formula & functional & remark & thermochemical threshold energy at 0 K [eV] \\
\hline
the gas-phase dissociative electron attachment e⁻ + TaCl2Br2 → TaCl2Br + Br⁻ & CCSD(T)//ωB97X-D3(BJ) & not checked against measurements; a ground state's spin is unsure & 0.48 \\